First-principles data

| formula | system | functional | remark | result |
|---|---|---|---|---|
| bare Mo(110) slab | reaction Ru(tmm)(CO)3 → Ru(tmm)(CO)2* + CO* (Ru(tmm)(CO)3 = tricarbonyl(trimethylenemethane)ruthenium) at a full inhibitor layer of aniline (bound by aniline → C6H6N* + ½ H2; 2.6 per nm²), simulation cell cross-section 1.54 nm² | rev-vdW-DF2//r2SCAN+rVV10 | not checked against measurements; from a constrained structure, not a true saddle; the inhibitors move aside, over an unknown barrier; the top may be a constrained point on the way into the layer | ΔE‡ relative to the separated reactants 0.89 eV; energy barrier with respect to the adsorbed state 1.32 eV; E_TS(inhibited) − E_TS(uninhibited), each at its best site 5.64 eV |
| amorphous Al2O3 with 7.2 OH per nm² | reaction O-H* + Ru(tmm)(CO)3 → O-Ru(CO)3(tmm·H)* (Ru(tmm)(CO)3 = tricarbonyl(trimethylenemethane)ruthenium) at a full inhibitor layer of (dimethylamino)trimethylsilane (bound by SiMe3(NMe2) + H* → SiC3H9* + C2H7N; 2.7 per nm²), less one molecule per cell,, 1.11 nm² cell | optB88-vdW//r2SCAN+rVV10 | not checked against measurements; one patch of a glass that a learned potential made; the slab has a lower form | ΔE‡ relative to the separated reactants 0.30 eV; energy barrier with respect to the adsorbed state 1.25 eV; E_TS(inhibited) − E_TS(uninhibited), each at its best site -0.09 eV; reaction energy with the products still adsorbed, referenced to the separated reactants -0.75 eV |
| a-SiN:H with 20 at.% H (Si44N62H26 model) | reaction Si-H + HF → Si-F + H2 of one molecule with one Si-H bond, mean of representative bonds, n = 3 | r2SCAN on r2SCAN+rVV10 geometries | barely checked against measurements; the glass is a bond-switching model; probably about 0.2 eV too low, to judge by coupled cluster on molecules | E(TS) − E(free molecule) − E(empty glass) 1.41 eV; activation energy E_a from the lowest-energy pre-reaction state at the bond 1.76 eV |
| bare Ru(0001) | reaction [C6H17N2Si]* + MoO2Cl2 → Cl* + [C6H17N2Si]MoO2Cl* at a full inhibitor layer of bis(dimethylamino)dimethylsilane (bound by SiMe2(NMe2)2 → SiC6H17N2* + ½ H2; 1.9 per nm²), 1.57 nm² cell | optB88-vdW//r2SCAN+rVV10 | not checked against measurements; from a constrained structure, not a true saddle | ΔE‡ relative to the separated reactants 0.07 eV |
| methylated amorphous SiO2 (a model of SiOCH), with 2.8 Si-CH3 and 1.4 OH per nm² | reaction O-H* + Ru(EtCp)(dmpd) → O-Ru(EtCp)* + Hdmpd (Ru(EtCp)(dmpd) = (2,4-dimethylpentadienyl)(ethylcyclopentadienyl)ruthenium) at a full inhibitor layer of bis(dimethylamino)dimethylsilane (bound by SiMe2(NMe2)2 + H* → SiC4H12N* + C2H7N; 0.7 per nm²), 1.45 nm² cell | optB88-vdW//r2SCAN+rVV10 | not checked against measurements; one patch of a glass that a learned potential made; the slab may have a lower form; the top may be a constrained point on the way into the layer | ΔE‡ relative to the separated reactants 0.76 eV; E_TS(inhibited) − E_TS(uninhibited), each at its best site 0.65 eV |
| clean (100) surface of TiN | reaction Mo(NtBu)2(NMe2)2 → Mo(NtBu)2(NMe2)* + NMe2* (Mo(NtBu)2(NMe2)2 = bis(tert-butylimido)bis(dimethylamido)molybdenum) at a full inhibitor layer of bis(dimethylamino)dimethylsilane (bound by SiMe2(NMe2)2 → SiC4H12N* + C2H6N*; 1.1 per nm²), simulation cell cross-section 1.78 nm² | optB88-vdW//r2SCAN+rVV10 | not checked against measurements | ΔE‡ relative to the separated reactants 0.38 eV; energy barrier with respect to the adsorbed state 1.45 eV; E_TS(inhibited) − E_TS(uninhibited), each at its best site 3.00 eV |
| a-Si3N4 surface bearing 4.3 NH2 groups and 4.3 NH groups per nm² | reaction N-H* + MoOF4 → N-MoOF3* + HF at a full inhibitor layer of acetic acid (bound by AcOH + NH2* → C2H3O2* + NH3; 4.3 per nm²), less one molecule per cell,, simulation cell cross-section 1.16 nm² | optB88-vdW//r2SCAN+rVV10 | not checked against measurements; its edge-sharing tetrahedra may be unusually reactive; one patch of a glass that a learned potential made; the slab has a lower form | ΔE‡ relative to the separated reactants -0.10 eV; energy barrier with respect to the adsorbed state 1.15 eV; E_TS(inhibited) − E_TS(uninhibited), each at its best site 0.64 eV; reaction energy with the products still adsorbed, referenced to the separated reactants -0.83 eV; E(separated products) − E(separated reactants) -0.25 eV |
| organosilicate glass (SiCOH) with one methyl group to each Si (modelled as Si22C22O33H66) | reaction Si-O + HF → Si-F + H-O of one molecule with one Si-O bond, lowest found in a search over such bonds | r2SCAN+rVV10 | barely checked against measurements; the glass is a bond-switching model; probably about 0.2 eV too low, to judge by coupled cluster on molecules; a higher saddle may lie on the way | E(TS) − E(free molecule) − E(empty glass) 0.56 eV |
| bare W(110) slab | reaction Hf(NEtMe)4 → Hf(NEtMe)3* + NEtMe* (Hf(NEtMe)4 = tetrakis(ethylmethylamido)hafnium) at a full inhibitor layer of acetic acid (bound by AcOH → C2H3O2* + ½ H2; 7.4 per nm²), simulation cell cross-section 1.48 nm² | r2SCAN+rVV10 | not checked against measurements; a surface atom is drawn up, over an unknown barrier; from a constrained structure, not a true saddle; the inhibitors move aside, over an unknown barrier | ΔE‡ relative to the separated reactants 6.66 eV; energy barrier with respect to the adsorbed state 7.35 eV; E_TS(inhibited) − E_TS(uninhibited), each at its best site 9.93 eV |
| glassy HfO2 | reaction Hf-O + NH3 → Hf-NH2 + H-O of one molecule with one Hf-O bond, minimum encountered when sampling such bonds | r2SCAN+rVV10 | barely checked against measurements; a learned potential made the glass; probably about 0.2 eV too low, to judge by coupled cluster on molecules; the search is unsure in glasses with a metal; the attacked bond doesn't fully break | E(TS) − E(free molecule) − E(empty glass) 0.02 eV |
| Si27C18O45H54 model of organosilicate glass (SiCOH) with a methyl-to-silicon ratio of 2:3 | reaction Si-CH3 + H2S → Si-SH + CH4 of one molecule with one Si-CH3 bond, for one 1.84 Å Si–C bond selected for low transition-state energy, attacked Si coordinated by 3 O and 1 C, leaving C by 3 H and 1 Si, at 109°, 112° and 112° to the breaking bond | PBE0-D3(BJ) on r2SCAN+rVV10 geometries | barely checked against measurements; the glass is a bond-switching model; probably about 0.2 eV too low, to judge by coupled cluster on molecules | E(TS) − E(free molecule) − E(empty glass) 2.06 eV; activation energy E_a from the lowest-energy pre-reaction state at the bond 2.33 eV |
| amorphous TiO2 surface with an OH density of 4.1 nm⁻² | reaction O-H* + Ru(tmm)(CO)3 → O-Ru(CO)3(tmm·H)* (Ru(tmm)(CO)3 = tricarbonyl(trimethylenemethane)ruthenium) at a full inhibitor layer of ethanol (bound by EtOH + OH* → C2H5O* + H2O; 4.1 per nm²), less one molecule per cell,, simulation cell cross-section 1.46 nm² | r2SCAN+rVV10 | not checked against measurements; one patch of a glass that a learned potential made | ΔE‡ relative to the separated reactants 0.84 eV; energy barrier with respect to the adsorbed state 1.47 eV; E_TS(inhibited) − E_TS(uninhibited), each at its best site 0.55 eV; reaction energy with the products still adsorbed, referenced to the separated reactants -0.43 eV |
| bare Cu(111) | reaction [C6H12S]H* + RuO4 → [C6H12S]ORuO2(OH)* at a full inhibitor layer of hexanethiol (bound by HexSH → C6H13S* + ½ H2; 6.1 per nm²), 1.48 nm² cell | r2SCAN+rVV10 | not checked against measurements; the top may be a constrained point on the way into the layer | ΔE‡ relative to the separated reactants 0.69 eV |
| clean Si(001)-2x1, one subsurface Ga just under the site | reaction AsH3(g) → AsH2* + H* (dissociative adsorption) at the two atoms of one dimer (bare Si and bare Si), periodic surface cell, 2.36 nm² | RPBE//r2SCAN+rVV10 | r2SCAN+rVV10 missed its lab check on barriers | ΔE_TS with reactants at infinite separation as reference 0.12 eV; E_a,rev 1.96 eV |
| hydrogenated amorphous silicon carbon nitride (SiCN:H) with 39 at.% H (model composition Si36N22C28H54) | reaction Si-N + H2O → Si-OH + H-N of one molecule with one Si-N bond, scission of a representative 1.72 Å bond, with 4 N around the attacked silicon and 3 Si around the leaving nitrogen, whose other bonds lie 120° and 127° from it | rev-vdW-DF2 on r2SCAN+rVV10 geometries | barely checked against measurements; the glass is a bond-switching model; other bonds change too; probably about 0.2 eV too low, to judge by coupled cluster on molecules; the attacked bond doesn't fully break | E(TS) − E(free molecule) − E(empty glass) 1.46 eV; activation energy E_a from the lowest-energy pre-reaction state at the bond 1.79 eV |
| amorphous Ta2O5 surface with an OH density of 4.7 nm⁻² | reaction [C6H5N]H* + Ru(EtCp)2 → [C6H5N]Ru(EtCp)* + EtCpH (Ru(EtCp)2 = bis(ethylcyclopentadienyl)ruthenium) at a full inhibitor layer of aniline (bound by aniline + OH* → C6H6N* + H2O; 3.9 per nm²), less one molecule per cell,, simulation cell cross-section 1.27 nm² | rev-vdW-DF2//r2SCAN+rVV10 | not checked against measurements; one patch of a glass that a learned potential made; the slab has a lower form | ΔE‡ relative to the separated reactants 2.13 eV; reaction energy with the products still adsorbed, referenced to the separated reactants 1.30 eV; E(separated products) − E(separated reactants) 2.25 eV |
| H-free amorphous silicon oxycarbide with 9 at.% C (Si42C10O64 model) | reaction Si-C + NH3 → Si-NH2 + H-C of one molecule with one Si-C bond, local environment of one typical 1.97 Å bond: 3 O and 1 C around the attacked Si, 4 Si around the leaving C, whose remaining bonds make 100°, 110° and 111° with that bond | PBE0-D3(BJ) on r2SCAN+rVV10 geometries | barely checked against measurements; the glass is a bond-switching model; probably about 0.2 eV too low, to judge by coupled cluster on molecules | E(TS) − E(free molecule) − E(empty glass) 3.25 eV |